Computed values

gas-phase reaction SnH3(OiPr) → SnH2(OiPr) + H / PBE0-D3(BJ) / BDE at 298 K 295.5 kJ mol⁻¹ / ΔS_rxn at 298 K and 1 bar 117 J/(mol K)
clean Cu(111) surface, O atom (in C8H8O2Ru; bonded to C; one of 2 alike) of reacted tricarbonyl(1,3-cyclohexadiene)ruthenium (split into C8H8O2Ru (on Cu) and CO (on Cu)), coverage 1.14 × 10¹⁴ cm⁻² / r2SCAN on r2SCAN+rVV10 geometries (remark: other products may be lower) / ground-state Bader charge of O -1.17 e / net Bader charge of the core-ionized oxygen atom, core-hole charge included -0.75 e / number of electrons gained by the adsorbate on core-hole formation from Bader analysis, which overestimates the charge transfer 0.79
TiAl3 (space group I4/mmm), Ga migration by the vacancy mechanism, on Al's site, paired with a vacancy of Al / r²SCAN (remark: not checked against measurements) / solute–vacancy binding enthalpy at 0 K (positive when the pair is bound) 0.04 eV
gaseous c-Si6H12, name: cyclohexasilane / ωB97M-V//ωB97X-D3(BJ) / vertical ionization potential 9.54 eV / adiabatic ionization energy 8.73 eV / adiabatic electron affinity (AEA) 0.16 eV
dissociation of adsorbed cyclo[C(CH2CH3)(O)CHCHCHCH] into cyclo[C(CH2CH3)(O)CCHCHCH]* and H* on Ru(10-15) / harmonic transition-state theory on rev-vdW-DF2 (remark: this method missed its lab check on barriers) / log10(kf/s⁻¹) at 200 °C 9.2 / log10(kf/s⁻¹) at 300 °C 9.8 / log10(kf/s⁻¹) at 400 °C 10.3 / base-10 logarithm of the per-site reverse rate constant in s⁻¹ at 300 °C and unit coverages 7.3
SiH(NMe2)3 adsorbed on α-cristobalite SiO2(101) with 4.9 single silanols per nm², 0.61 intact molecules per nm² / rev-vdW-DF2//r2SCAN+rVV10 (remark: the same calculation in r2SCAN+rVV10 missed its lab check) / adsorption energy (negative if bound) -0.86 eV
amorphous-phase HfO2, reaction Hf-O + NH3 → Hf-NH2 + H-O of one molecule with one Hf-O bond, at a typical 2.04 Å bond making Hf–O–Hf angles of 103° and 140°, target Hf bonded to 6 O, leaving O to 3 Hf / rev-vdW-DF2 on r2SCAN+rVV10 geometries (remark: not checked against measurements; a learned potential made the glass; other bonds change too; the search is unsure in glasses with a metal; counted from a lower form of the glass) / relative energy ΔE of the reactant complex (free gas + empty glass = 0) 0.46 eV
diamond cubic Si (space group Fd-3m), Pt on Si's site next to interstitial O, charge +1, spin 1/2, about Cs symmetry, nucleus: Si with 4 Si at 2.35 to 2.37 Å, 5.89 Å from the atom with the most spin, mean of 2 alike / r2SCAN on HSE06 geometries (remark: probably depends on the cell's size) / N↑ − N↓ in the atom's Voronoi cell 0.012 electrons
GaN (gallium nitride), substitutional scandium impurity at the gallium site next to a gallium-site vacancy, spin-polarized, total moment 3 μB at charge state 0 and 2 μB at charge state -1 / HISS (remark: the spin is unsure; such values missed their lab check) / full width at half maximum of the emission band at 0 K for electron capture at charge 0 0.43 eV / luminescence band width at 0 K for capture of a hole by the defect with charge -1 0.40 eV
V_O defect in the interface region of a-Al2O3 on a-InGaZn4O7, 1.9 Å into the amorphous Al2O3 from interface 1, total charge +2, reaction: H in the O vacancy + H on a nearby anion → the vacancy + H2 / HSE (remark: one path at one site in one model; not checked against measurements) / energy of the transition state relative to the final state 0.52 eV
amorphous InGaZnO4 with 6.9 OH per nm², surface Zn atom (bonded to 5 O; 2.5 Å below the adsorbate-free surface's top heavy atom) beside reacted AlMe3 (split into C2H6Al (on O) and CH3 (on Ga)), coverage 0.86 per nm² / PBEsol ΔSCF on r2SCAN+rVV10 geometries (remark: its lab check passed, but had no case like this; one small patch, and a learned potential made the glass; the surface is metastable, as it has a lower form; other products may be lower) / Zn 2p3/2 binding energy shift relative to the substrate peak 0.04 eV
Sn in place of one Ir atom in the top plane of the stepped Ir(211) surface / RPBE on rescaled rev-vdW-DF2 geometries (remark: the same calculation in rev-vdW-DF2 missed its lab check on pure metals) / energy change on replacing one iridium atom with tin (source: solid α-tin, sink: solid iridium) -2.07 eV / energy change on moving the impurity to this site from an equivalent site 4.6 Å below the surface -2.97 eV
isolated neutral Sc–Tc diatomic system, lowest electronic state located, positive if the negative end points away from Tc / scalar-relativistic r2SCAN / dipole moment with the atoms 1.2 Å apart 0.41 D / dipole moment with the atoms 1.3 Å apart -0.32 D / dipole moment with the atoms 1.4 Å apart -1.01 D / dipole moment with the atoms 1.5 Å apart -1.62 D / dipole moment with the atoms 1.6 Å apart -2.86 D / dipole moment with the atoms 1.8 Å apart -2.51 D
Al5/Al(111), most stable configuration found, no reaction with the surface / RPBE (remark: the same calculation in r2SCAN+rVV10 missed its lab check) / −E_form per atom of the adsorbed cluster, relative to isolated adatoms (positive = stable) 0.41 eV / adatom detachment energy (one atom, final state an isolated adatom) 0.58 eV / E/atom above the bulk metal 0.30 eV / binding energy per atom relative to free atoms (positive = bound) 2.86 eV / energy to split into supported clusters of 3 and 2 atoms 0.77 eV
amorphous Hf2Si2O5N2, reaction Si-O + HF → Si-F + H-O of one molecule with one Si-O bond, at the bond with the lowest transition state found / r2SCAN+rVV10 (remark: barely checked against measurements; a learned potential made the glass; probably about 0.2 eV too low, to judge by coupled cluster on molecules; the search is unsure in glasses with a metal; the molecule may have easier ways to react; the attacked bond doesn't fully break; includes the molecule's move from another atom, where it may react more easily) / E_act with respect to the molecule's most favorable state next to the bond 0.06 eV
free-standing (010) slab of monoclinic (P21/c) ZrO2 with 6 cation layers, 3 H2O(ads) per side per cell, cell area 27 Å² / r2SCAN+rVV10 (remark: not checked against measurements) / avg. Bader charge of surface H2O (no cation bonds) -0.01 e
H-covered Si(001)-2×1, reaction SnCl2(g) + H* → SnHCl2* (insertion in a surface bond) at a surface Ge atom next to Ge, 2.36 nm² cell / rev-vdW-DF2//r2SCAN+rVV10 (remark: not checked against measurements) / E(TS) − E(adsorbed reactants) 1.36 eV / TS energy relative to isolated reactants 0.74 eV / barrier ΔE‡ to the back reaction 1.19 eV / largest energy rise from any state to any later state along the reaction coordinate 1.36 eV
MgO (magnesium oxide), interstitial carbon / DD-RSH-CAM (remark: a lower state may be missing; the host's gap may be too wide; this method missed its lab check) / donor level (1+/0) above Ev 4.20 eV / donor level (1+/0) below Ec 4.33 eV / acceptor level (0/1−) above Ev 6.73 eV / acceptor level (0/1−) below Ec 1.79 eV / double acceptor level (1−/2−) above Ev 7.10 eV / double acceptor level (1−/2−) below Ec 1.43 eV
layer of N adatoms on tetragonal MoSi2(110) with Mo/Si termination, A = 1.25 nm² / harmonic free energies on optB88-vdW//rev-vdW-DF2 (remark: not checked against measurements; rough, and ignores reactions; a lower bound, as no denser layer was counted) / thermodynamic equilibrium coverage (T = 200 °C, p = 10 Pa N2) 2.4 per nm² / thermodynamic equilibrium coverage (T = 300 °C, p = 10 Pa N2) 2.4 per nm² / thermodynamic equilibrium coverage (T = 400 °C, p = 10 Pa N2) 2.4 per nm²
amorphous Al2O3 bearing 7.2 OH groups per square nanometer, Si atom (in C3H9Si; bonded to 3 C, and to O of the surface) of the adsorbed product of the step O-H* + SiMe3(NMe2) → O-SiMe3* + HNMe2, coverage 0.90 × 10¹⁴ cm⁻² / r2SCAN on r2SCAN+rVV10 geometries (remark: one small patch, and a learned potential made the glass; the surface is metastable, as it has a lower form; the product may have lower forms) / ground-state Bader charge of Si 2.93 e / net Bader charge of the core-ionized silicon atom, core-hole charge included 2.26 e / number of electrons gained by the adsorbate on core-hole formation from Bader analysis, which overestimates the charge transfer 0.21
amorphous indium gallium oxide with an atomic In:Ga ratio of 1:1, O atom (bonded to 2 In and 2 Ga; to 1 In and 2 Ga without the defect; 2.96 Å from the defect) at an O vacancy (charge 0; the missing O was bonded to 3 In; nearest metals In at 1.7 Å, In at 1.9 Å, In at 2.6 Å, Ga at 3.4 Å and Ga at 3.5 Å) / r²SCAN (remark: such values missed their lab check; a learned potential made the glass) / ¹⁷O C_Q -2.84 MHz / ηQ 0.68
interstitial S at the 52.2° Σ75 asymmetric GB in bcc Mo with (3 -4 0)/(2 -11 10) planes, rank 3 among 93 sites, lowest MLIP energy first, solute density 0.67 nm⁻² / RPBE (remark: not checked against measurements) / segregation energy relative to the most stable bulk Mo site (negative = bound) -2.58 eV
the reaction cyclo[CH(SiI)CHCHCHCH]* → cyclo[CH(Si)CHCHCHCH]* + I* on Ni-terminated δ-Ni2Si(100) (axes b < a < c) / harmonic transition-state theory on optB88-vdW//rev-vdW-DF2 (remark: the same calculation in rev-vdW-DF2 missed its lab check on barriers) / log10(kf/s⁻¹) at 200 °C 11.0 / log10(kf/s⁻¹) at 300 °C 11.2 / log10(kf/s⁻¹) at 400 °C 11.4 / base-10 logarithm of the per-site reverse rate constant in s⁻¹ at 300 °C and unit coverages 4.0
amorphous In-Ga-Zn oxide (In:Ga:Zn = 4:2:3), O atom (bonded to 3 In and 1 Zn at 1.97 to 2.20 Å), defect-free, quenched sample 1 / r²SCAN (remark: such values missed their lab check; a learned potential made the glass) / ¹⁷O C_Q -1.68 MHz / ηQ 0.42
V_O defect in the interface region of a-SiO2 on a-InGaZnO4, 1.5 Å from interface 2 in a-SiO2, coordinated by 2 Si / r²SCAN (remark: one site in one model; shallow levels aren't counted; includes a wider rearrangement of the stack) / only stable charge state within the gap of amorphous InGaZnO4 2 e
gaseous Cr(OH), name: hydroxochromium / ωB97M-V//ωB97X-D3(BJ) / E(cation, optimized) − E(cation, neutral geometry) -0.11 eV / ΔE for anion relaxation from the neutral equilibrium structure -0.03 eV
bixbyite In2O3 (space group Ia-3), substitutional gallium impurity at the indium site next to an oxygen self-interstitial, charge +2, on the In site with 6 O at 2.13 to 2.23 Å, atom: O with 2 O at 1.45 to 1.46 Å and 1 Ga at 1.94 Å, part of the defect / HSE06 ΔSCF on r2SCAN geometries (remark: such values missed their lab check) / O 1s BE shift vs. pristine crystal 6.44 eV
gaseous TiFCl3⁺, doublet, cation of: trichlorofluorotitanium / ωB97X-D3(BJ) / ZPVE 0.179 eV / harmonic wavenumber of the lowest-frequency vibration 89 cm⁻¹ / largest harmonic wavenumber 862 cm⁻¹
aqueous germanium–germanium bond oxidation in the Ge(GeH3)2F–GeH3 cluster model of Ge with peracetic acid as the oxidant, one-step oxidation, [etchant] = 1 M, 3 extra explicit H2O / PBE0-D3(BJ)/SMD//B3LYP-D4 (remark: this method missed its lab check) / ΔG of the reactant complex vs. separated reactants (25 °C) 22.4 kJ mol⁻¹ / Gibbs energy of the transition state relative to the separated reactants (3 Ge-O bonds form, Ge-Ge breaks, O-O breaks and H transfer, 25 °C) 114.4 kJ/mol / product-complex free energy at 25 °C, referenced to the free reactants -338.2 kJ mol⁻¹
gaseous Si(iPr)F3, name: trifluoro(isopropyl)silane / ωB97M-V without VV10//ωB97X-D3(BJ) / total dipole moment 2.58 D
cubic LiNi2Si (lithium nickel silicide) (space group Fm-3m), (001) single crystal, transport along [110], fully diffuse surface scattering (p = 0) / r2SCAN + a Boltzmann size-effect model (remark: not checked against measurements; its bulk resistivity comes from a calculation that missed its lab check) / ρ(295 K) of a square wire, w = h = 5 nm 20.7 uOhm cm / ρ(295 K) of a square wire, w = h = 10 nm 13.6 uOhm cm / ρ(295 K) of a square wire, w = h = 20 nm 9.95 uOhm cm
β-ZrF4(100) with one added ZrF4 unit, reaction Zr* + 4 F* + CH4(g) → ZrF3(CH3)(g) + HF(g) at the added Zr atom (originally bonded to 6 F), 1.54 nm² cell / rev-vdW-DF2//r2SCAN+rVV10 (remark: r2SCAN+rVV10 missed its lab check on which materials etch) / overall reaction energy, normalized per atom removed 3.67 eV